Calculated properties

Calculations on C6H9FO4 (No. 19) (pressure: 4 GPa) with revM06 yield a calculated direct band gap of 7.975 eV.
Calculations on Ti4PbSiC2 (No. 187) with PBEsol yield a N(E) within ~0.2 eV of E_F of 0.406 states/eV per atom, a Voigt–Reuss–Hill shear modulus of 105.0 GPa, a VRH-averaged elastic modulus E of 256.8 GPa, a c11 of 294.3 GPa, a c12 of 82.69 GPa and a c13 of 87.01 GPa.
Calculations on Pt7Ge3Si (P-6m2) with OFR2 yield a N(E) within ~0.4 eV of E_F of 0.359 states/eV per atom.
Calculations on BaNiIrSi2 (I-4m2) with SCAN (remark: doubtful: it includes the strain energy of another functional's geometry) yield a formation enthalpy of -0.67 eV per atom.
Calculations on Ni2CuAl3 (No. 156) with AM05 yield a N(E) within ~0.2 eV of E_F of 0.447 states/eV per atom.
With MACE-MPA-0 (machine-learned potential), we obtain for Hf2FeSi (No. 63) a frequency of the lowest Γ-point optical mode (negative values denote imaginary frequencies) of 53.05 cm⁻¹.
Calculations on Ba3SnBr2 (No. 71) with r2SCAN yield a N(E) within ~0.2 eV of E_F of 0.149 states/eV per atom.
Calculations on Cs2LiBiCl6 (No. 225) with vdW-DF-cx yield a K_0 of 23 GPa.
Calculations on Li2MgZnN2 (R3m) with mTASK yield a harmonic average of the effective mass of holes over crystal directions of 0.594 mₑ.
With r2SCAN, we obtain for NiAl4 (No. 87) (biaxial ε_∥ = -2.4%, (001) plane) a length of lattice vector a of 5.953 angstrom, a lattice constant c of 3.904 angstrom, a density of 4.000 g/cm3, a mean nearest-neighbour distance of 2.617 angstrom, a minimum distance from Al to its nearest neighbors of 2.617 angstrom and a longest Al bond length in the first coordination shell of 2.746 angstrom.
Calculations on ordered PbMgS0.5Se1.5 (No. 99) (pressure: 1.5 GPa) with HSE06 yield a calculated band gap of 1.47 eV.
With HSE06+D3, we obtain for CaAu2GeS2Se2 (No. 5) (biaxial ε_∥ = +2.4%, (100) plane) an electron effective mass m* of 0.31 mₑ.
Calculations on UGe3 (No. 221) with CHGNet 0.3.0 (machine-learned potential) yield a K_0 of 79 GPa.
Calculations on YAlPAs (No. 8) with SCAN+rVV10 yield a mean atomic volume of 23.2 Å³/atom.
Calculations on MgVO3 (No. 148) (NSP calculation) with LDA yield a N(E) within ~0.4 eV of E_F of 0.775 states/eV per atom.
Calculations on KHBr2 (I4/mcm) (+4.5% shear strain between [001] and [100]) with PBEsol yield a calculated direct band gap of 4.421 eV.
Calculations on ordered CdS0.75Te0.25 (No. 6) with vdW-DF3-opt2 yield a calculated band gap of 0.17 eV.
With r2SCAN, we obtain for Rh2NiCuAl4 (No. 38) a N(E) within ~0.2 eV of E_F of 0.366 states/eV per atom.
Calculations on ThSF2 (No. 59) with PBEsol yield a mean atomic volume of 15.8 Å³/atom.
Calculations on Sc2GeSe (No. 156) (same cell size and shape as Sc2GeTe) with r2SCAN yield a calculated band gap of 0.00 eV.
Calculations on Sr4Au2O (No. 11) with MS-B86bl (remark: doubtful: it includes the strain energy of another functional's geometry) yield a formation enthalpy of -1.12 eV per atom.
Calculations on Fe4Pt3Pd (No. 12) with EAM (force field) (remark: without LO-TO splitting) yield a highest optical phonon frequency at Γ of 243 cm⁻¹.
With PBEsol, we obtain for hemusite (Cu6SnMoS8) an electron effective mass m* of 0.15 mₑ.
With optPBE-vdW, we obtain for Sr2ScO3F (No. 129) (remark: doubtful: it includes the strain energy of another functional's geometry) a formation enthalpy of -3.54 eV per atom.